| Crystal | Space group | Functional | Volume per atom [Å3/atom] |
|---|---|---|---|
| Hg1 O7 P2 Pd1 | C2/c | r²SCAN | 13.9 |
| B1 Cl2 Cs1 O3 Zn2 | R32 | HSE06 | 23.4 |
| Cd1 Hg2 Mg1 Se4 | I-42m | r2SCAN+rVV10 | 28.1 |
| Ge1 Mn1 Ni6 | P4/mmm | r²SCAN | 11.1 |
| B1 N26 Y27 | Fm-3m | r2SCANh | 14.8 |
| B2 Fe2 Ta1 | Cmmm | r2SCAN+rVV10 | 10.1 |
| B1 Rh3 Zr1 | Pm-3m | r2SCAN+rVV10 | 13.8 |
| As4 Mg1 Si2 Zn1 | I-4 | r²SCAN | 22.4 |